Simulation summary

At the r²SCAN level, a neutral Ta vacancy (VTa) in trigonal HfTa₂C₃ (P-3m1) (24-atom simulation cell, with respect to the elemental phases) shows a ΔEf of 5.35 eV.
At the GGA-PBE level, a (001)-oriented slab of Mo (~8 Å thick, outermost Mo replaced by W) shows a ⟨dNN⟩ of 2.663 Å, a vertical distance between the top and bottom atoms of 6.042 Å and a shortest interatomic distance between a substituted site and the remainder of the film of 2.641 Å.
At the GGA-PBE level, the (100) tetragonal NbW₂ surface (I4/mmm) (slab thickness = 4.8 Å) shows a surface energy of 3.60 J/m².
At the r2SCAN+D3(BJ)-ATM level, Nb substituting for Zr in BaSrZr2O6 (I-42m) (1 in 8) shows a ΔE_sub of 2.99 eV.
At the r²SCAN level, monoclinic NbVO₅ (Cc) (remark: doubtful: it includes the strain energy of another functional's geometry) shows an enthalpy of formation of -2.70 eV per atom.
At the GGA-PBE level, a neutral Mg antisite on the Ga site (MgGa) (4-fold site) in monoclinic Mg₂Ga₃AlO₈ (Cm) (28-atom simulation cell, with respect to the elemental phases) shows a ΔEf of 0.19 eV.
According to EAM (force field), the (100) monoclinic AlCu surface (C2/m) (slab thickness = 12.9 Å) has a surface energy of 1.21 J/m².
At the MEAM (force field) level, the (11-20) wurtzite AlN surface (P6₃mc) (slab thickness = 6.2 Å) shows a surface energy of 1.78 J/m².